Simulation summary

Crystal	Symmetry	Case	Method	γ_surf [J m⁻²]
Ca4SiTe2	Pnma	(101) surface	DFT-r2SCAN	0.43
NaAgBeSiS4	I-4, #82	(100)-oriented surface	DFT-r2SCAN	0.46
Ti2PbB2	P-6m2, #187	(10-13)-oriented surface	DFT-PBEsol	1.97
RbReO4	Pnma, #62	(011)-oriented surface	r2SCAN+rVV10	0.29